crystal & space group & system & theory & result & experiment \\
\hline
In$_{2}$Ga$_{3}$P$_{2}$As$_{3}$ & Imm2, no. 44 & -3% [001] uniaxial strain & PBEsol & lattice constant a 4.085 Å; lattice constant b 4.106 Å; lattice constant c 27.98 Å; density 5.134 g/cm³; mean distance to the nearest neighbour 2.443 Å; shortest distance from Ga to its first shell of neighbours 2.393 Å & - \\
MgZnO2 & P3m1 & P3m1 order with 38% unlike pairs & HSE06@PBE & theoretical band gap 3.3 eV & Mg0.5Zn0.5O (alloy): band gap 4.5 eV (film, metastable solid solution) \\